| Formula | Space group | Method | Hole mass (harmonic mean over directions) [m_e] |
|---|---|---|---|
| tetragonal BeNaAgSiSe4 | I-4 | r2SCAN+D4 | 1.258 |
| rhombohedral calcium gold nitride Ca2AuN | R3m | r2SCAN+rVV10 | 3.099 |